According to rev-vdW-DF2, the dissociation of adsorbed SiH<sub>2</sub>I<sub>2</sub> into adsorbed SiH<sub>2</sub>I and I on PF<sub>3</sub>-precovered Ni/Si-terminated NiSi(111) (2.6 PF<sub>3</sub>/nm²) (A = 1.16 nm²) (remark: the layer rearranges into a higher form than its reference, and a lower one may exist) has a transition-state Si–I bond length for the bond being broken of 2.85 angstrom, a magnitude of the imaginary frequency at the transition state in the rigid-slab approximation of 182 1/cm, a net Bader charge of the adsorbate at the transition state of 0.05 e and a ΔZPE‡ (forward) of -0.06 eV.